Simulation summary

Crystal, System, Functional, Remark, Result
Ti at the Σ9 (221)[1-10] symmetric tilt grain boundary in fcc Cu, one solute atom per 0.77 nm², DFT-r2SCAN, this method missed its lab check, energy change on moving the solute from a substitutional site in bulk Cu to the most stable segregation site -0.23 eV
Cl at the coincidence interface between Cu(111) and bcc Ta(110), "areal solute density 1/0.78 nm⁻², commensurate 14:10 surface cells, θ = 10.2°, ε(Ta) = 3.1%, -2.7%", DFT-r2SCAN, "not checked against measurements; an idealized interface, with no sites tried inside the Ta", energy change on moving the solute from a substitutional site in bulk Cu to the most stable segregation site -1.04 eV
Ru at the coincidence interface of Cu(111) with Ru(0001), "areal solute density 1/0.72 nm⁻², commensurate 13:12 surface cells, θ = 16.1°, ε(Ru) = -2.7%, -2.7%", RPBE, "not checked against measurements; an idealized interface, with no sites tried inside the Ru", energy change on moving the solute from a substitutional site in bulk Cu to the most stable segregation site -0.40 eV
Sn at the Cu(111)/α-Al2O3(0001) coincidence interface with Al-terminated α-Al2O3, "one solute atom per 0.72 nm², with Al2O3 strained -4.2% and -4.2% to fit a 13:4 surface-cell match at 13.9° rotation", DFT-r2SCAN, "not checked against measurements; an idealized interface, with no sites tried inside the Al2O3; the cell's two interfaces act on each other across the thin layer", energy change on moving the solute from a substitutional site in bulk Cu to the most stable segregation site -0.73 eV
Mn at the Cu(111)/TiN(111) coincidence interface with Ti-terminated TiN, "one solute atom per 0.66 nm², with TiN strained -2.4% and -2.4% to fit a 4:3 surface-cell match at 30° rotation", RPBE, "not checked against measurements; an idealized interface, with no sites tried inside the TiN", energy change on moving the solute from a substitutional site in bulk Cu to the most stable segregation site -0.04 eV
magnesium at the coincidence-lattice interface of copper (111) with the nitrogen-terminated (0001) face of WC-type TaN, "substitution at the most open Cu site, coverage one solute per 0.66 nm², 4 and 3 surface cells matched, relative rotation 30°, TaN strained -0.6% and -0.6%", DFT-r2SCAN, "not checked against measurements; an idealized interface, with no sites tried inside the TaN", segregation energy ΔE_seg from a bulk Cu substitutional site (negative if bound) -0.04 eV
"W at the Cu/β-Si3N4 coincidence phase boundary, (111) plane of Cu against (0001) plane of β-Si3N4", "substitution at the most open Cu site, coverage one solute per 0.50 nm², 9 and 1 surface cells matched, relative rotation 0°, Si3N4 strained -0.3% and -0.3%", DFT-r2SCAN, "not checked against measurements; an idealized interface, with no sites tried inside the Si3N4", segregation energy ΔE_seg from a bulk Cu substitutional site (negative if bound) 0.47 eV
zirconium at the commensurate interface between Cu(111) and the Ta-terminated (0001) surface of trigonal Ta2N, "substitution at the most open Cu site, coverage one solute per 0.72 nm², 13 and 9 surface cells matched, relative rotation 13.9°, Ta2N strained -1.2% and -1.2%", DFT-r2SCAN, "not checked against measurements; an idealized interface, with no sites tried inside the Ta2N", segregation energy ΔE_seg from a bulk Cu substitutional site (negative if bound) -0.24 eV
Mg at the coincidence interface of Cu(111) with O-terminated α-quartz SiO2(0001), "one solute atom per 0.66 nm², matched at 4:1 surface cells, rotated by 0°, SiO2 strained by 2.8% and 2.8%", RPBE, "not checked against measurements; an idealized interface, with no sites tried inside the SiO2", energy change on moving the solute from a substitutional site in bulk Cu to the most stable segregation site -2.58 eV